DFT results

With r2SCAN, we obtain for a Zn atom (bonded to 4 O; 1.80 Å from the defect) at an O vacancy (charge +2; the missing O was bonded to 1 In, 1 Ga and 2 Zn; nearest metals Zn at 1.8 Å, Zn at 1.8 Å, Ga at 2.7 Å, In at 3.0 Å and Zn at 3.0 Å) in a-InGaZnO₄ (cooling rate 3 K/ps) (remark: such values missed their lab check; a learned potential made the glass; includes a lasting rearrangement of the glass) a C_Q (e²qQ/h) of ⁶⁷Zn of 15.7 MHz and an electric-field-gradient (EFG) asymmetry η of 0.13.